{"formula": "tetragonal Na2MgH4", "sg": "No. 139", "xc": "AM05", "volume [Å³/atom]": 12.7}
{"formula": "monoclinic Zr2TiPtS8", "sg": "No. 10", "case": "uniaxially strained by +1.2% along [010]", "xc": "HSE06+D3", "volume [Å³/atom]": 21.4}
{"formula": "orthorhombic Cu5CoPd3Pt", "sg": "No. 25", "xc": "PBEsol", "volume [Å³/atom]": 12.7}
{"formula": "rhombohedral copper aluminum ditelluride", "sg": "No. 160", "xc": "PBEsol", "volume [Å³/atom]": 27.0}